First-principles data

r²SCAN run on orthorhombic Cu3AgTiTe4 [I222, orthorhombic], (001) biaxial strain, ε∥ = -2.4%, ε⊥ = 0 finished: ΔE vs. the undeformed cell = 11.56 meV/atom, average in-plane stress (tensile positive) = -3.132 GPa
PET-OMAD-S (machine-learned potential) run on hexagonal HgCdTe2 [P63mc, hexagonal] finished: formation enthalpy = -0.25 eV per atom
HSE06+D3 run on rhombohedral LaFCl2 [R3m, rhombohedral], +1% uniaxial deformation along [1-100] finished: hole effective mass (harmonic mean over directions) = 1.232 m_0, ΔE vs. the undeformed cell = 0.570 meV/atom, σ_uniaxial (tensile > 0) = 0.758 GPa
HSE run on trigonal CdGeTeO6 [P312, trigonal] finished: bulk modulus K = 136 GPa
PET-OMat-S (machine-learned potential) run on trigonal NaLiNb2Te4 [P-3m1, trigonal], with the lattice vectors of NaLiNb2Se4 finished: elastic constant C44 = 80.88 GPa, Poisson's ratio (Voigt–Reuss–Hill average) = 0.330, isotropic aggregate VP = 4.995 km/s, isotropic aggregate VS = 2.518 km/s, θD^el = 311.0 K
r²SCAN run on hexagonal SrPdCu4 [P-6m2, hexagonal], +1.5% (0001) biaxial strain finished: volume = 16.5 Å³ per atom
r²SCAN run on trigonal KAgMnCl6 [P312, trigonal] finished: largest local magnetic moment (spin contribution) = 3.066 μ_B
GGA-PBEsol run on tetragonal TiCo8 [I4/mmm, tetragonal], -1.6% uniaxial deformation along [001] finished: volume = 10.7 Å³ per atom
rVV10 run on monoclinic TiV2SnS8 [P2/m, monoclinic] finished: bulk modulus K = 43 GPa
GGA-PBEsol run on CoAg5Al [I4mm] finished: formation enthalpy = 0.12 eV per atom
GGA-PBEsol run on cubic Sr4Ga6O12S [I-43m, cubic], (001) biaxial strain, ε∥ = +2.25%, ε⊥ = 0 finished: conduction-band effective mass = 0.40 m_0
PET-OMat-S (machine-learned potential) run on CuIn4 [Im-3m] finished: Hill shear modulus = 11.85 GPa, modulus of elasticity (Hill average) = 32.62 GPa, elastic constant C11 = 73.52 GPa, elastic constant C12 = 29.37 GPa, elastic constant C44 = 7.60 GPa, Poisson's ratio (Voigt–Reuss–Hill average) = 0.377
GGA-PBEsol run on tetragonal Co6AlGa [P4/mmm, tetragonal] finished: average DOS within approximately ±0.2 eV of the Fermi level = 1.454 states/eV per atom, spin polarization P close to the Fermi level = -72.65 %, largest local magnetic moment (spin contribution) = 1.558 μ_B
HSE run on tausonite (strontium titanium oxide), +3% shear deformation between [001] and [110] finished: strong-absorption onset (α = 10 μm⁻¹) = 4.120 eV, R at 589 nm = 14.44 %, 589 nm refractive index = 2.226, extinction coefficient at 589 nm = 0.000, 193 nm refractive index = 2.149, extinction coefficient at 193 nm = 1.533 [lab value: unstrained SrTiO3 (cubic perovskite, Pm-3m): refractive index = 2.38 (at 633 nm, 298 K)]
MACE-MPA-0+D3(BJ) (machine-learned potential) run on monoclinic W3Se3S2Te [Cm, monoclinic], +4.5% shear deformation between [100] and [010] finished: ΔE vs. the undeformed cell = 9.827 meV/atom, shearing stress (τ) = 3.464 GPa
r²SCAN run on cubic MnRh [Pm-3m, cubic] finished: 193 nm refractive index = 0.846